Simulation summary

Sc3Te (Cmcm) by LDA => near-Fermi-level density of states (DOS, window half-width ≈ 0.2 eV) 1.136 states/eV per atom
AlCu6Zr (P4/mmm) by HSE06 => near-Fermi-level density of states (DOS, window half-width ≈ 0.2 eV) 0.379 states/eV per atom
SnNi (P63/mmc), [0001] axis strained uniaxially by +1.5% by WC => near-Fermi-level density of states (DOS, window half-width ≈ 0.2 eV) 0.529 states/eV per atom, mean Fermi velocity ⟨vF⟩ 6.840 10⁵ m/s
Sn2Si3 (Imm2), P = 6 GPa by r2SCAN => near-Fermi-level density of states (DOS, window half-width ≈ 0.2 eV) 0.063 states/eV per atom
V3HfC2N2 (P3m1), with the lattice vectors of HfTa3C2N2 by HSE06 => near-Fermi-level density of states (DOS, window half-width ≈ 0.2 eV) 0.209 states/eV per atom, spin polarization near the Fermi level 39.43 %, maximum atom-resolved spin moment 1.649 μB
Al7Cu (Cmmm) by HSE06 => near-Fermi-level density of states (DOS, window half-width ≈ 0.2 eV) 0.291 states/eV per atom
In3N2As (P3m1) by PBEsol => near-Fermi-level density of states (DOS, window half-width ≈ 0.2 eV) 0.162 states/eV per atom
Pd4HfLu3 (Cm) by r2SCAN => near-Fermi-level density of states (DOS, window half-width ≈ 0.2 eV) 0.535 states/eV per atom
AlPN2 (P-4m2) by PBEsol => near-Fermi-level density of states (DOS, window half-width ≈ 0.2 eV) 0.244 states/eV per atom, mean Fermi velocity ⟨vF⟩ 8.054 10⁵ m/s
Al5CuMo2 (P4/mmm) by r2SCAN => near-Fermi-level density of states (DOS, window half-width ≈ 0.2 eV) 0.100 states/eV per atom
Cu3Pt (I4/mmm) by r2SCAN => near-Fermi-level density of states (DOS, window half-width ≈ 0.2 eV) 0.315 states/eV per atom, mean Fermi velocity ⟨vF⟩ 7.762 10⁵ m/s, direction-averaged ωp 6.572 eV, unscreened plasma energy in the basal plane 6.408 eV, c-axis Drude plasma frequency 6.890 eV, ρ0λ averaged over transport directions 9.564 10⁻¹⁶ Ω m²
W4Mo3 (R3m) by SOGGA11 => near-Fermi-level density of states (DOS, window half-width ≈ 0.2 eV) 0.524 states/eV per atom